DFT results

We ran r2SCAN0 on N1 P3 Pt2 (space group P21, no. 4) and found that its computed energy gap is 1.48 eV.
We ran PET-OMat-S (machine-learned potential) on F5 Li2 O1 W1 (space group Cm, no. 8) and found that its minimum optical phonon frequency ω_min at the Γ point (imaginary modes negative) is 161.0 cm^-1.
We ran SevenNet-0+D3(BJ) (machine-learned potential) on Sn2S3Te (space group P-3m1) (+0.5% biaxial strain in the (0001) plane) and found that its energy relative to the unstrained structure is 0.366 meV/atom and its average in-plane stress (σxx + σyy)/2 (tensile > 0) is 0.489 GPa.
When Pb2 S3 Se3 Ti1 (space group P3m1, no. 156) is calculated with r2SCAN+D3(BJ), the density is 6.056 g/cm³, the average nearest-neighbour interatomic distance is 2.644 angstrom, the lattice constant a is 3.757 angstrom, the unit-cell parameter c is 17.84 angstrom and the ⟨dNN⟩ (Pb site, 6-fold coordination) is 2.718 angstrom.
When Al1 Cu1 Nb1 Rh1 (space group P4mm, no. 99) is calculated with DFT-r2SCAN, the density is 8.395 g/cm³, the average nearest-neighbour interatomic distance is 2.596 angstrom, the lattice constant a is 2.894 angstrom, the unit-cell parameter c is 6.764 angstrom and the ⟨dNN⟩ (Cu site, 13-fold coordination) is 2.756 angstrom.
We ran GW (G₀W₀@HSE06) on Al3NAs2 (space group I-4m2) and found that its computed min. direct gap is 1.345 eV.
We ran N12 on ordered BeHgSe1.5Te0.5 (space group R3m, no. 160) and found that its Hill-averaged shear modulus GH is 17.09 GPa, its aggregate Young's modulus Y (VRH) is 46.08 GPa, its elastic constant C11 is 66.61 GPa, its elastic constant C12 is 34.25 GPa, its elastic constant C13 is 37.46 GPa and its elastic constant C33 is 120.0 GPa.
When Pd1 Sn2 (space group Fm-3m, no. 225) is calculated with vdW-DF-cx (remark: doubtful), the DOS within ~0.4 eV of EF is 0.401 states/eV per atom.
We ran DFT-HSE06 on Cd4 S3 Se1 Te2 Zn2 (space group C2, no. 5) (-3% (001) biaxial strain) and found that its computed energy gap is 1.55 eV.
We ran DFT-PBEsol on Ir4NbV3 (space group I4/mmm) and found that its computed energy gap is 0.00 eV.
When Mg1 Pb1 Sb4 Si2 (space group I-4, no. 82) (lattice parameters set to MgCdSi2Sb4 values) is calculated with DFT-PBEsol, the computed energy gap is 0.00 eV.
We ran DFT-HSE06 on MgHg3Te4 (space group P-43m) and found that its computed energy gap is 0.71 eV.